DFT results

SiC (P6_3mc), interstitial C atom at an edge-type threading dislocation (a-type), 4H polytype, Burgers vector 1/3⟨11-20⟩, line along [0001], glide plane (1-100), lowest core structure found, one defect per 10.1 Å of line | dielectric-dependent r²SCAN hybrid on r²SCAN geometries (remark: the same calculation in r2SCAN missed its lab check in Si; may not be converged with the cell's size; a better reconstructed core would probably bind less; may include the metastable core's own relaxation) | binding energy to the dislocation (positive if they attract, charge 0): 8.42 eV
(100)-oriented orthorhombic Hf0.5Zr0.5O2 on amorphous SiO2, Zr atom (bonded to 7 O at 2.10 to 2.35 Å; 3.8 Å from the defect's centre; 1.3 Å into the orthorhombic Hf0.5Zr0.5O2 from the interface) at an O vacancy with added N (charge +5; 1.4 Å into the amorphous SiO2 from the interface) in a stack | PBEsol ΔSCF on HSE06 geometries (remark: atoms' shifts narrowly missed their lab check; one small model of the interface; the alloy is an ordered stand-in; includes a wider rearrangement of the stack; atoms move off their sites; a final state kept from drawing electrons into an empty level) | core-level Zr 3d binding-energy shift (relative to the same atom without the defect): 1.61 eV | initial-state part of the Zr 3d shift (relative to the same atom without the defect): 1.73 eV | final-state (screening) part of the Zr 3d shift (relative to the same atom without the defect): -0.12 eV
gallium antimonide GaSb (F-43m), primary knock-on antimony atom, bonded to 4 Ga, 144-atom cell at 0 K, kicked along [0.75 0.4 1], 54° from pointing at a bonded neighbour, on a line that passes 1.4 Å from the Sb atom 4.1 Å ahead, one trajectory after a recoil of 13.1 eV | r2SCAN meta-GGA (remark: not checked against measurements) | potential energy over the perfect crystal's (at the trajectory's highest frame): 11.63 eV
bond cleavage in SiCl2N(CH3)2* to yield N(CH3)2* and SiCl2* on the Si-terminated HfSi(210) slab (bulk cell with b < c < a) | rev-vdW-DF2 (remark: this method missed its lab check) | activation barrier from the adsorbed reactant: 0.72 eV
bare α-Al2O3(0001), ordered monolayer of the phosphonic acid C6H2F5O3P (R-PO(OH)2 → RPO3H* + H*, R = pentafluorophenyl, H* on a surface anion), 3.41 molecules per nm², 2 per cell | r²SCAN+rVV10 on rev-vdW-DF2 geometries (remark: not checked against measurements; protons moved, so the layer isn't quite the equation's product; includes a rearrangement of the surface) | reaction energy per molecule (from the uncoated surface and the gas, negative if favourable): -4.31 eV
H-free a-SiO_xC_y with 9 at.% C (cell composition Si42C10O64), reaction Si-O + CH3OH → Si-OCH3 + H-O of one molecule with one Si-O bond, at one 1.67 Å bond picked for a low transition state, with the attacked Si bonded to 4 O, and the leaving O to 2 Si at an angle of 158° to the bond | r²SCAN+rVV10 (remark: this method missed its lab check on reaction energies; the glass is a bond-switching model) | free energy of reaction (each gas at 1 bar, 25 °C): -0.76 eV | free energy of reaction (each gas at 1 bar, 400 °C): -0.14 eV | free energy of reaction (each gas at 1 bar, 900 °C): 0.64 eV
monoclinic ZrO2 (P2_1/c), N at the O position (N_O), on the O site with 3 Zr neighbours at a mean 2.09 Å, net spin 1 μB at charge +2 and 0 μB at charge +1, in a metastable form at charge +2 | DD-r²SCAN (remark: one charge is never the lowest (negative U)) | transition level above valence band (+2/+1): 2.09 eV | transition level below conduction band (+2/+1): 3.92 eV
hafnium adatom on rhodium (110) | GGA-PBEsol (remark: the adatom is metastable, as it's lower once it enters or rearranges the surface) | energy change on exchange with a surface atom: -0.433 eV
cubic Y2O3 (Ia-3), vacancy on the Y sublattice complexed with N at the O position (V_Y–N_O), charge +1, C1 symmetry, local vibrational mode: the 3rd highest of 3 found about its light atoms | r2SCAN meta-GGA (remark: the defect has a further local mode, which wasn't calculated; may lie within the host's longitudinal optical band) | share of the mode's kinetic energy (on an O 1.38 Å from the defect's N): 0.43 | share of the mode's kinetic energy (on an O 1.36 Å from the defect's N): 0.41 | share of the mode's kinetic energy (on the defect's N): 0.11
amorphous phase of In-Ga-Zn-O with 1:4:1 cation stoichiometry, Ga atom (bonded to 4 O; 3.39 Å from the defect) at an O vacancy holding one H (charge -1; as H on metal; the missing O was bonded to 1 In and 2 Ga; nearest metals Ga at 1.8 Å, Ga at 2.0 Å, In at 2.5 Å, Zn at 3.3 Å and Ga at 3.4 Å) | LAK on r²SCAN geometries (remark: such values missed their lab check; a learned potential made the glass; it may ionize in a larger cell; metals trap two of the electrons, and in HSE06 such forms are almost never as stable as charge +1) | quadrupole coupling C_Q of ⁷¹Ga: 27.4 MHz
HfO2:Y (Pca2₁, 12.5% cation-site substitution, 3.12% of O sites vacant for charge balance), (111) film at -2% biaxial strain, one quasi-random Hf28Y4O62 cell, single domain, axis 1 the long one and 3 along the polarization as counted from fluorite | r2SCAN meta-GGA (remark: not checked against measurements) | elastic constant C44: 82 GPa | elastic constant C55: 73 GPa | elastic constant C66: 108 GPa
HfO2(001) (monoclinic, aminated, 3.8 bridging NH2 + 3.8 bridging OH per nm²), surface Hf atom (bonded to 5 O and N, and to N of the adsorbate; 1.2 Å below the adsorbate-free surface's top heavy atom) beside intact adsorbed N2H4, coverage 0.95 per nm² | PBEsol ΔSCF on r²SCAN+rVV10 geometries (remark: its lab check passed, but had no case like this; the surface is metastable, as it has a lower form; less sure for a transition metal in a compound) | core-level Hf 4f7/2 binding-energy shift (relative to the substrate's own line): -0.19 eV